| Compound | Symmetry | Case | Theory | Remark | Result |
|---|---|---|---|---|---|
| Cu | Fm3̄m | (111) cleavage through a layer of substitutional Ru on Cu sites, 18.09 Ru nm⁻² = 1 Ru per 2D primitive cell, cell charge q = 0, layer spacing d = 2.06 Å at the cut, Ru-bearing surface relaxed after cleavage | DFT-r2SCAN | - | net Bader charge of ruthenium -0.06 e; shortest Ru-Ru interatomic distance 2.527 Å; vertical position of Ru with respect to the outermost host atom (positive outward) 2.19 Å; atomic magnetic moment of ruthenium 0.59 μ_B |
| Rh | Fm3̄m | (111) cleavage through a layer of substitutional Ru on Rh sites, 4.0 Ru atoms/nm² (1 per 4 primitive surface cells), charge-neutral supercell, cleaved between atomic layers 2.19 Å apart, Ru on the relaxed cleavage surface | DFT-r2SCAN | may be of another magnetic state; r2SCAN probably overstates the clean faces' magnetism | net Bader charge of ruthenium 0.15 e; nearest Ru–Rh separation 2.615 Å; vertical position of Ru with respect to the outermost host atom (positive outward) -0.05 Å; atomic magnetic moment of ruthenium 0.47 μ_B |
| Ru(0001) surface with a 1/4 ML p(2×2) oxygen adlayer in hcp hollow sites | - | surface Ru atom (bonded to 9 Ru, and to F of the adsorbate; 1.2 Å below the adsorbate-free surface's top heavy atom) beside intact adsorbed CH3F, adsorbed at a surface density of 0.99 × 10¹⁴ per cm² | r2SCAN on r2SCAN+rVV10 geometries | - | Q_Bader of Ru (ground state) 0.11 e; q_Bader(Ru) with the core hole (hole charge included) -0.17 e |
| an extra Ru atom in amorphous ZrSiO4 | - | charge -1, mean over cells' lowest sites | DFT-r2SCAN | a learned potential made the glass | Ru Bader charge 0.05 e; total spin moment M_tot 1 μ_B |
| an extra Ru atom in amorphous SnO2 | - | charge 0, mean over cells' lowest sites | DFT-r2SCAN | a learned potential made the glass; charge or spin leaves the guest in some cells | Ru Bader charge 1.19 e; total spin moment M_tot 1 μ_B |